According to hybrid DFT (HSE06), CoAlNb (space group P6$_3$/mmc) (same cell size and shape as NbRuCo) has a spin polarization P close to the Fermi level of -42.19 % and a highest spin magnetic moment among all atomic sites of 1.647 Bohr magnetons. At the DFT (LDA) level, AlAgMg$_2$Te$_4$ (space group I$\bar{4}$2m) (-1.5% (100) biaxial strain, out-of-plane dimension fixed) shows a computed direct gap E$_g$,dir of 1.649 eV. According to DFT (r2SCAN), Mo$_2$CaSrO$_8$ (space group I$\bar{4}$) has a unit-cell edge length a of 5.332 Å, a cell length c of 11.69 Å, a mass density of 4.473 g cm⁻³ and a mean nearest-neighbour distance of 1.902 Å. At the rVV10 level, Pb$_2$As$_2$S$_3$Po$_2$ (space group P$\bar{3}$m1) (remark: without LO-TO splitting) shows a highest phonon wavenumber at q = 0 (without LO–TO splitting) of 232 cm-1. According to OFR2, TiIn$_2$CoO$_6$ (space group R3) has a highest spin magnetic moment among all atomic sites of 2.565 Bohr magnetons. According to N12, monoclinic AsCF5N2OSe2 (space group P2_1/c) (remark: doubtful: it includes the strain energy of another functional's geometry) has a ΔE$_f$ of -1.1 eV per atom. At the DFT (PBEsol) level, FeAgBr$_2$I$_2$ (space group C2) shows a volume of 34 Å³ per atom. At the optB88-vdW level, B$_2$PAs (space group I$\bar{4}$2d) (under uniaxial strain of -0.8% in the [001] direction) shows a computed direct gap E$_g$,dir of 1.352 eV. According to DFT (LDA), Ga3N2As (space group R32) (remark: doubtful: it includes the strain energy of another functional's geometry) has a ΔE$_f$ of -0.1 eV per atom. According to DFT (r2SCAN), ordered Ga$_{0.5}$Al$_{0.5}$As (space group R3m) has a unit-cell edge length a of 4.012 Å, a cell length c of 39.28 Å, a mass density of 4.487 g cm⁻³ and a mean nearest-neighbour distance of 2.454 Å. At the rev-vdW-DF2 level, PdO$_2$F$_5$ (space group P1) (under 1 GPa pressure) (remark: doubtful) shows a real refractive index (589 nm) of 1.708 and an absorption index k at 589 nm of 1.585. At the hybrid DFT (HSE06) level, BaCa2Ag3O6 (space group C2/m) (on the lattice of BaSr2Ag3O6) shows a computed band-gap energy of 0.0 eV. According to MGGAC, In3GaSb4 (space group R-3m) has a near-Fermi-level density of states (DOS, window half-width ≈ 0.2 eV) of 0.560 states/eV per atom. At the DFT (PBEsol) level, Ni$_6$Mn$_3$CrNb$_2$ (space group C2/m) (remark: doubtful) shows a volume of 12 Å³ per atom. At the SG4 level, RbVN2 (space group Fd-3m) shows an isotropic shear modulus μ (Hill approximation) of 37.80 GPa, a VRH Young's modulus of 101.7 GPa, a c$_{11}$ of 139.9 GPa, a c$_{12}$ of 94.21 GPa and a c$_{44}$ of 53.00 GPa. At the hybrid DFT (HSE06) level, Sr6LiMgIn4 (space group C2/m, #12) (-1% uniaxial strain along [100]) shows a near-Fermi-level density of states (DOS, window half-width ≈ 0.4 eV) of 0.606 states/eV per atom. At the DFT (PBEsol) level, Pd$_3$Pt$_2$Fe$_3$ (space group P$\bar{4}$m2) ((001) biaxial strain, ε = +4.5%) shows a magnetic moment of 1.3 Bohr magnetons per atom. At the DFT (PBEsol) level, Ge$_6$TeSe$_3$S$_2$ (space group P1) shows a unit-cell edge length a of 6.778 Å, a lattice parameter b of 6.805 Å, a cell length c of 6.841 Å, a mass density of 5.466 g cm⁻³, a mean nearest-neighbour distance of 2.574 Å and a shortest Ge nearest-neighbour distance of 2.479 Å. According to DFT (PBEsol), Pt$_3$Nb (space group I4/mmm) ((001) biaxial strain, ε = -1.2%) has a ⟨v$_F$⟩ of 4.876 10⁵ m/s, an E$_{strained}$ − E$_{unstrained}$ of 5.632 meV per atom and an average of the two in-plane principal stresses (tension taken as positive) of -4.652 GPa. According to hybrid DFT (HSE06), RbKSnCl6 (space group I-4) has a bulk modulus B of 9 GPa. According to LAK, ZnRb$_2$GeSe$_4$ (space group P4/nbm) (remark: doubtful: it includes the strain energy of another functional's geometry) has a total-energy difference E − E(ordered I$\bar{4}$2m) of 10.89 meV per atom. According to hybrid DFT (HSE06), AlBa$_3$O$_4$F (space group I4/mcm) has a unit-cell edge length a of 7.217 Å, a cell length c of 11.52 Å, a mass density of 5.779 g cm⁻³ and a mean nearest-neighbour distance of 2.198 Å. At the PET-OMAD-S (machine-learned potential) level, Zn$_4$GeSb$_3$ (space group Pm$\bar{3}$m) (remark: without LO-TO splitting) shows a highest phonon wavenumber at q = 0 (without LO–TO splitting) of 167 cm-1. At the hybrid DFT (HSE06) level, AgPd$_3$Nb$_2$ (space group P4mm) (same cell size and shape as Hf$_2$Pd$_3$Ag) shows a near-Fermi-level density of states (DOS, window half-width ≈ 0.2 eV) of 0.371 states/eV per atom. According to DFT (LDA), B$_2$SbAs (space group Cm) (under uniaxial strain of +2% in the [100] direction) has a computed band-gap energy of 0.5 eV. At the DFT (r2SCAN) level, Zr2PtNiSi4 (space group Cmc21) (+2.25% biaxial strain in the (001) plane, other dimensions held) shows a near-Fermi-level density of states (DOS, window half-width ≈ 0.4 eV) of 0.476 states/eV per atom, an E$_{strained}$ − E$_{unstrained}$ of 15.41 meV per atom and an average of the two in-plane principal stresses (tension taken as positive) of 6.614 GPa. At the DFT (r2SCAN) level, Sr2Mg2ZnAu3Al4 (space group Cm) shows an average distance from the Al site to its first coordination shell of 2.703 Å. At the DFT (PBEsol) level, RbNaPo (space group P4/nmm) shows an absorption index k at 193 nm of 1.369. At the r2SCAN+D3(BJ) level, InNbS3 (space group P21/m) (-1% biaxial strain in the (100) plane) shows a near-Fermi-level density of states (DOS, window half-width ≈ 0.2 eV) of 0.198 states/eV per atom, an E$_{strained}$ − E$_{unstrained}$ of 1.756 meV per atom and an average of the two in-plane principal stresses (tension taken as positive) of -1.329 GPa. According to hybrid DFT (HSE06), calcium selenite (CaSeO$_3$) (space group P2$_1$/c) ((010) biaxial strain, ε = +1.5%) has a computed direct gap E$_g$,dir of 6.015 eV. According to DFT (r2SCAN), ZrSiSe$_4$ (space group I4$_1$/amd) has a ΔE$_f$ of -0.9 eV per atom. According to DFT (PBEsol), Ir$_2$GeB$_2$ (space group I4/mmm) has a ΔE$_f$ of -0.2 eV per atom.